First-principles data

Crystal, Symmetry, Case, Theory, Remark, Result
AgRb2AsS4, "P-1, no. 2", hole carriers, r²SCAN + SOC, -, Seebeck coefficient at 600 K (doping 1e+18 per cm³) 749 μV/K; Seebeck coefficient at 600 K (doping 1e+19 per cm³) 551 μV/K; Seebeck coefficient at 600 K (doping 1e+20 per cm³) 354 μV/K; Seebeck coefficient at 600 K (doping 1e+21 per cm³) 164 μV/K
AlGa3O6, "P-1, no. 2", hole carriers, HSE06 + SOC, -, Seebeck coefficient at 600 K (doping 1e+18 per cm³) 794 μV/K; Seebeck coefficient at 600 K (doping 1e+19 per cm³) 596 μV/K; Seebeck coefficient at 600 K (doping 1e+20 per cm³) 397 μV/K; Seebeck coefficient at 600 K (doping 1e+21 per cm³) 198 μV/K
CsAlMo2O8, P-3m1, holes, HSE06 + SOC, -, Seebeck coefficient at 600 K (doping 1e+18 per cm³) 741 μV/K; Seebeck coefficient at 600 K (doping 1e+19 per cm³) 543 μV/K; Seebeck coefficient at 600 K (doping 1e+20 per cm³) 347 μV/K; Seebeck coefficient at 600 K (doping 1e+21 per cm³) 169 μV/K
CuSiAsS, "R3m, no. 160", n-type conduction, HSE06 + SOC, -, Seebeck coefficient at 600 K (doping 1e+18 per cm³) -582 μV/K; Seebeck coefficient at 600 K (doping 1e+19 per cm³) -385 μV/K; Seebeck coefficient at 600 K (doping 1e+20 per cm³) -199 μV/K; Seebeck coefficient at 600 K (doping 1e+21 per cm³) -80 μV/K
Sr2Ba2As2O, "I4/mmm, no. 139", n-type conduction, r²SCAN + SOC, "The undoped crystal's own electrons and holes change the coefficient by 10 μV/K or more up to 10¹⁸ per cm³ at 900 K, and the second set's often at heavier doping and lower temperature too. Those values hang on the gap, and on giving electrons and holes the same relaxation time. r2SCAN usually makes a gap too narrow. HSE06 gives these bands a gap of 1.07 eV", Seebeck coefficient at 600 K (doping 1e+18 per cm³) -444 μV/K; Seebeck coefficient at 600 K (doping 1e+19 per cm³) -251 μV/K; Seebeck coefficient at 600 K (doping 1e+20 per cm³) -97 μV/K
SmCuSn, P63mc, holes, HSE06 hybrid DFT, -, Seebeck coefficient at 600 K (doping 1e+18 per cm³) -22 μV/K; Seebeck coefficient at 600 K (doping 1e+19 per cm³) -22 μV/K; Seebeck coefficient at 600 K (doping 1e+20 per cm³) -20 μV/K; Seebeck coefficient at 600 K (doping 1e+21 per cm³) 8 μV/K
ScPSe4, P-1, holes, HSE06 + SOC, -, Seebeck coefficient at 600 K (doping 1e+18 per cm³) 677 μV/K; Seebeck coefficient at 600 K (doping 1e+19 per cm³) 479 μV/K; Seebeck coefficient at 600 K (doping 1e+20 per cm³) 281 μV/K; Seebeck coefficient at 600 K (doping 1e+21 per cm³) 95 μV/K
Nb6Mg3O11, "P-3m1, no. 164", n-type conduction, r²SCAN + SOC, "The undoped crystal's own electrons and holes change the coefficient by 10 μV/K or more up to 10¹⁹ per cm³ at 600 K and up to 10²⁰ at 900 K, and the second set's often at heavier doping and lower temperature too. Those values hang on the gap, and on giving electrons and holes the same relaxation time. r2SCAN usually makes a gap too narrow. HSE06 gives these bands a gap of 1.20 eV", Seebeck coefficient at 600 K (doping 1e+18 per cm³) -163 μV/K; Seebeck coefficient at 600 K (doping 1e+19 per cm³) -415 μV/K; Seebeck coefficient at 600 K (doping 1e+20 per cm³) -308 μV/K; Seebeck coefficient at 600 K (doping 1e+21 per cm³) -121 μV/K
InSbSe2, "R-3m, no. 166", hole carriers, r²SCAN + SOC, "The undoped crystal's own electrons and holes change the coefficient by 10 μV/K or more up to 10²⁰ per cm³ at 300 K, up to 10²⁰ at 600 K and up to 10²⁰ at 900 K, and the second set's often at heavier doping and lower temperature too. Those values hang on the overlap, and on giving electrons and holes the same relaxation time. r2SCAN can close a real gap. HSE06 gives these bands no gap", Seebeck coefficient at 600 K (doping 1e+18 per cm³) 26 μV/K; Seebeck coefficient at 600 K (doping 1e+19 per cm³) 34 μV/K; Seebeck coefficient at 600 K (doping 1e+20 per cm³) 92 μV/K; Seebeck coefficient at 600 K (doping 1e+21 per cm³) 71 μV/K
CdPb2O2Cl2, "C2/m, no. 12", hole carriers, HSE06 + SOC, -, Seebeck coefficient at 600 K (doping 1e+18 per cm³) 675 μV/K; Seebeck coefficient at 600 K (doping 1e+19 per cm³) 478 μV/K; Seebeck coefficient at 600 K (doping 1e+20 per cm³) 286 μV/K; Seebeck coefficient at 600 K (doping 1e+21 per cm³) 128 μV/K
BiIrZr, "F-43m, no. 216", hole carriers, HSE06 + SOC, -, Seebeck coefficient at 600 K (doping 1e+18 per cm³) 580 μV/K; Seebeck coefficient at 600 K (doping 1e+19 per cm³) 384 μV/K; Seebeck coefficient at 600 K (doping 1e+20 per cm³) 200 μV/K; Seebeck coefficient at 600 K (doping 1e+21 per cm³) 92 μV/K
Li2Sn(OH)6, P21/c, electrons, HSE06 + SOC, -, Seebeck coefficient at 600 K (doping 1e+18 per cm³) -492 μV/K; Seebeck coefficient at 600 K (doping 1e+19 per cm³) -296 μV/K; Seebeck coefficient at 600 K (doping 1e+20 per cm³) -123 μV/K
lithium aluminum selenide, "Pna2_1, no. 33", n-type conduction, r²SCAN + SOC, -, Seebeck coefficient at 600 K (doping 1e+18 per cm³) -572 μV/K; Seebeck coefficient at 600 K (doping 1e+19 per cm³) -384 μV/K; Seebeck coefficient at 600 K (doping 1e+20 per cm³) -238 μV/K; Seebeck coefficient at 600 K (doping 1e+21 per cm³) -101 μV/K
HgCdOSe, Pca21, electrons, HSE06 + SOC, -, Seebeck coefficient at 600 K (doping 1e+18 per cm³) -121 μV/K; Seebeck coefficient at 600 K (doping 1e+19 per cm³) -90 μV/K
Ba2PdP2O8, "C2/m, no. 12", hole carriers, HSE06 + SOC, -, Seebeck coefficient at 600 K (doping 1e+18 per cm³) 781 μV/K; Seebeck coefficient at 600 K (doping 1e+19 per cm³) 582 μV/K; Seebeck coefficient at 600 K (doping 1e+20 per cm³) 383 μV/K; Seebeck coefficient at 600 K (doping 1e+21 per cm³) 178 μV/K
BeZn3Se4, "P-43m, no. 215", n-type conduction, r²SCAN + SOC, -, Seebeck coefficient at 600 K (doping 1e+18 per cm³) -353 μV/K; Seebeck coefficient at 600 K (doping 1e+19 per cm³) -169 μV/K; Seebeck coefficient at 600 K (doping 1e+20 per cm³) -52 μV/K
molybdenum sulfide selenide, "P-3m1, no. 164", n-type conduction, r²SCAN + SOC, "The undoped crystal's own electrons and holes change the coefficient by 10 μV/K or more up to 10¹⁹ per cm³ at 900 K, and the second set's often at heavier doping and lower temperature too. Those values hang on the gap, and on giving electrons and holes the same relaxation time. r2SCAN usually makes a gap too narrow. HSE06 gives these bands a gap of 1.29 eV", Seebeck coefficient at 600 K (doping 1e+18 per cm³) -739 μV/K; Seebeck coefficient at 600 K (doping 1e+19 per cm³) -544 μV/K; Seebeck coefficient at 600 K (doping 1e+20 per cm³) -347 μV/K; Seebeck coefficient at 600 K (doping 1e+21 per cm³) -160 μV/K
Au3P11, "Cm, no. 8", n-type conduction, HSE06 + SOC, -, Seebeck coefficient at 600 K (doping 1e+18 per cm³) -621 μV/K; Seebeck coefficient at 600 K (doping 1e+19 per cm³) -424 μV/K; Seebeck coefficient at 600 K (doping 1e+20 per cm³) -233 μV/K; Seebeck coefficient at 600 K (doping 1e+21 per cm³) -75 μV/K
Zn2CaF6, "P-31m, no. 162", hole carriers, r²SCAN + SOC, "The holes are so heavy that they may hop rather than move in bands, which the calculation assumes", Seebeck coefficient at 600 K (doping 1e+18 per cm³) 841 μV/K; Seebeck coefficient at 600 K (doping 1e+19 per cm³) 642 μV/K; Seebeck coefficient at 600 K (doping 1e+20 per cm³) 444 μV/K; Seebeck coefficient at 600 K (doping 1e+21 per cm³) 246 μV/K
GaZnPS, "R3m, no. 160", n-type conduction, HSE06 + SOC, -, Seebeck coefficient at 600 K (doping 1e+18 per cm³) -573 μV/K; Seebeck coefficient at 600 K (doping 1e+19 per cm³) -377 μV/K; Seebeck coefficient at 600 K (doping 1e+20 per cm³) -195 μV/K; Seebeck coefficient at 600 K (doping 1e+21 per cm³) -83 μV/K
W2ZnLa2Ba2O12, "R-3, no. 148", n-type conduction, r²SCAN + SOC, "The electrons are so heavy that they may hop rather than move in bands, which the calculation assumes", Seebeck coefficient at 600 K (doping 1e+18 per cm³) -796 μV/K; Seebeck coefficient at 600 K (doping 1e+19 per cm³) -597 μV/K; Seebeck coefficient at 600 K (doping 1e+20 per cm³) -399 μV/K; Seebeck coefficient at 600 K (doping 1e+21 per cm³) -198 μV/K
La3SbO7, "Cmcm, no. 63", hole carriers, r²SCAN + SOC, -, Seebeck coefficient at 600 K (doping 1e+18 per cm³) 715 μV/K; Seebeck coefficient at 600 K (doping 1e+19 per cm³) 516 μV/K; Seebeck coefficient at 600 K (doping 1e+20 per cm³) 319 μV/K; Seebeck coefficient at 600 K (doping 1e+21 per cm³) 133 μV/K
AuRbO2, "Cmcm, no. 63", hole carriers, HSE06 + SOC, -, Seebeck coefficient at 600 K (doping 1e+18 per cm³) 794 μV/K; Seebeck coefficient at 600 K (doping 1e+19 per cm³) 596 μV/K; Seebeck coefficient at 600 K (doping 1e+20 per cm³) 398 μV/K; Seebeck coefficient at 600 K (doping 1e+21 per cm³) 203 μV/K
Rb2GeSi3O9, P63/m, electrons, r²SCAN + SOC, -, Seebeck coefficient at 600 K (doping 1e+18 per cm³) -480 μV/K; Seebeck coefficient at 600 K (doping 1e+19 per cm³) -285 μV/K; Seebeck coefficient at 600 K (doping 1e+20 per cm³) -114 μV/K
Cs2SiP2, Ibam, holes, r²SCAN + SOC, -, Seebeck coefficient at 600 K (doping 1e+18 per cm³) 600 μV/K; Seebeck coefficient at 600 K (doping 1e+19 per cm³) 403 μV/K; Seebeck coefficient at 600 K (doping 1e+20 per cm³) 217 μV/K; Seebeck coefficient at 600 K (doping 1e+21 per cm³) 74 μV/K
GaBF4, "Pnma, no. 62", hole carriers, HSE06 + SOC, "The holes are so heavy that they may hop rather than move in bands, which the calculation assumes", Seebeck coefficient at 600 K (doping 1e+18 per cm³) 844 μV/K; Seebeck coefficient at 600 K (doping 1e+19 per cm³) 646 μV/K; Seebeck coefficient at 600 K (doping 1e+20 per cm³) 447 μV/K; Seebeck coefficient at 600 K (doping 1e+21 per cm³) 250 μV/K
beta-diplatinum silicide, -, n-type conduction, HSE06 + SOC, -, Seebeck coefficient at 600 K (doping 1e+18 per cm³) 15 μV/K; Seebeck coefficient at 600 K (doping 1e+19 per cm³) 15 μV/K; Seebeck coefficient at 600 K (doping 1e+20 per cm³) 15 μV/K; Seebeck coefficient at 600 K (doping 1e+21 per cm³) 16 μV/K
Sr2Te3O8, "C2/c, no. 15", hole carriers, HSE06 + SOC, "The holes are so heavy that they may hop rather than move in bands, which the calculation assumes", Seebeck coefficient at 600 K (doping 1e+18 per cm³) 776 μV/K; Seebeck coefficient at 600 K (doping 1e+19 per cm³) 578 μV/K; Seebeck coefficient at 600 K (doping 1e+20 per cm³) 378 μV/K; Seebeck coefficient at 600 K (doping 1e+21 per cm³) 172 μV/K
C2H4AgN5O5, Cc, electrons, HSE06 + SOC, "The electrons are so heavy that they may hop rather than move in bands, which the calculation assumes", Seebeck coefficient at 600 K (doping 1e+18 per cm³) -811 μV/K; Seebeck coefficient at 600 K (doping 1e+19 per cm³) -613 μV/K; Seebeck coefficient at 600 K (doping 1e+20 per cm³) -414 μV/K; Seebeck coefficient at 600 K (doping 1e+21 per cm³) -214 μV/K
orthorhombic-II hafnia, -, hole carriers, r²SCAN + SOC, -, Seebeck coefficient at 600 K (doping 1e+18 per cm³) 772 μV/K; Seebeck coefficient at 600 K (doping 1e+19 per cm³) 575 μV/K; Seebeck coefficient at 600 K (doping 1e+20 per cm³) 380 μV/K; Seebeck coefficient at 600 K (doping 1e+21 per cm³) 203 μV/K
Sc2SiS, "R-3m, no. 166", hole carriers, r²SCAN + SOC, "The undoped crystal's own electrons and holes change the coefficient by 10 μV/K or more up to 10²¹ per cm³ at 300 K, up to 10²¹ at 600 K and up to 10²¹ at 900 K, and the second set's often at heavier doping and lower temperature too. Those values, of which some even have their sign reversed, hang on the overlap, and on giving electrons and holes the same relaxation time. r2SCAN can close a real gap. HSE06 gives these bands no gap", Seebeck coefficient at 600 K (doping 1e+18 per cm³) -11 μV/K; Seebeck coefficient at 600 K (doping 1e+19 per cm³) -11 μV/K; Seebeck coefficient at 600 K (doping 1e+20 per cm³) -11 μV/K; Seebeck coefficient at 600 K (doping 1e+21 per cm³) -9 μV/K
monobasic lead sulfate, "C2/m, no. 12", hole carriers, r²SCAN + SOC, -, Seebeck coefficient at 600 K (doping 1e+18 per cm³) 777 μV/K; Seebeck coefficient at 600 K (doping 1e+19 per cm³) 578 μV/K; Seebeck coefficient at 600 K (doping 1e+20 per cm³) 380 μV/K; Seebeck coefficient at 600 K (doping 1e+21 per cm³) 184 μV/K